Q: What does ωB97M-V/SMD//B3LYP-D4 give for the first transition state in the aqueous cleavage of the Si-N bond of SiF3-NHSiH3 (a cluster model of silicon nitride) by F⁻ (3 further explicit waters, etchant at 1 mol/L, associative path; at this point: Si-F forms) (remark: the vibrations don't confirm a saddle)?
A: The Si(central)–N(leaving) Wiberg index is 0.86, the net atomic charge of the silicon centre from intrinsic atomic orbitals is 2.07 e and the IAO charge on the leaving N is -1.22 e.

Q: What does B3LYP-D4/C-PCM with 12 explicit outer waters give for the aqueous species Co(SO₄)(OH)(H₂O)₄⁻ (octahedral, quartet, ligand bound by 1 sulfuryl O; ligand, in any protonation state: sulfate)?
A: The mean bond length from Co to the ligand's sulfuryl O is 2.107 Å, the average cobalt–hydroxide bond distance is 2.036 angstrom, the average cobalt–water bond length is 2.179 angstrom, the number of solute–outer water hydrogen bonds with the solute as donor is 6 and the number of H-bonds accepted from outer-shell waters is 8.

Q: What does rev-vdW-DF2//r²SCAN+rVV10 give for AsH3 adsorbed on β-Si3N4(0001) with 6.0 NH2 and 6.0 NH per nm² (coverage 0.67 per nm², intact) (remark: not checked against measurements)?
A: The electronic adsorption energy ΔE_ads, exothermic negative is -0.21 eV.

Task: estimate the transition-state theory on rev-vdW-DF2//r²SCAN+rVV10 result for the reaction O-H* + Mo(PhEt)2 → O-Mo(PhEt)(PhEt·H)* (Mo(PhEt)2 = bis(ethylbenzene)molybdenum) at a full inhibitor layer of butylphosphonic acid (bound by BuPO3H2 + OH* → PC4H10O3* + H2O; 5.4 per nm²), less one molecule per cell, on amorphous Al₂O₃ surface with an OH density of 7.2 nm⁻² (1.11 nm² supercell, gas pressure 10 Pa) (remark: not checked against measurements; crowded by its periodic images; from a constrained structure, not a true saddle; one patch of a glass that a learned potential made; the reference layer relaxed to a lower form; the slab has a lower form; with estimated vibrations).
Answer: log k (base 10, k in s⁻¹) for the surface reaction from the adsorbed state at 250 °C -72.5

Q: What does rev-vdW-DF2 give for Ti(C₂H₅)Br₃* + H* → TiBr₃* + C₂H₆* on Al-terminated Al₃Ti(110)?
A: The Ti-C bond length in the transition state (breaking bond) is 2.30 angstrom, the C-H separation at the saddle point for the nascent bond is 1.59 angstrom, the rigid-slab imaginary frequency at the first-order saddle point, given as a positive number is 640 1/cm, the Q_ads^TS (Bader, net) is -1.54 e and the ΔZPE‡ (forward) is -0.02 eV.

Q: What does ωB97M-V//PBE0-D3(BJ) give for the gas-phase reaction BH2(NEt2) → BH2 + NEt2 (remark: not checked against measurements)?
A: The bond dissociation enthalpy at 298 K is 552.1 kJ mol⁻¹, the ΔG_r at 298 K and 1 bar is 499 kJ mol⁻¹, the ΔG_r at 500 K and 1 bar is 463 kJ mol⁻¹ and the ΔG_r at 700 K and 1 bar is 427 kJ mol⁻¹.

Task: estimate the r²SCAN-D4//ωB97X-D3(BJ) result for e + ScCl₂Br → Cl + ScClBr+ + 2e (dissociative ionization, gas phase) (remark: not checked against measurements).
Answer: minimum energy thermochemically required for the reaction at 0 K 12.17 eV

Task: estimate the r²SCAN+rVV10//rev-vdW-DF2 result for Mo(PF₂)₂(PF₃)₃/Mo(110) (remark: the same calculation in rev-vdW-DF2 missed its lab check; a bond is so stretched that an adsorbate may be little more than its pieces; some starts fell apart, so it may be short-lived).
Answer: ΔE_form (ref. Mo(s), HF(g), PH₃(g), H₂(g)) -13.74 eV